Q: What does DD-RSH-CAM give for Sr on Zr's site in HfZrO4 in Cmmm?
A: The d_NN(Sr–O) at q = -2 is 2.32 angstrom and the displacement of Sr from the lattice site in charge state -2 is 0.00 angstrom.